Computed values

formula	system	functional	remark	¹⁷O quadrupolar coupling constant C_Q [MHz]
amorphous InGaZnO4 (cooled at 3 K/ps)	O atom (bonded to 2 In, 1 Ga and 1 Zn; 3.96 Å from the defect) at interstitial H (charge +1; as a hydroxyl; nearest metals Zn at 2.3 Å, Ga at 2.4 Å, Zn at 2.4 Å, In at 2.6 Å and Zn at 2.7 Å)	HSE06 on r²SCAN geometries	such values missed their lab check; a learned potential made the glass; the sign means little, as η is near 1	-3.51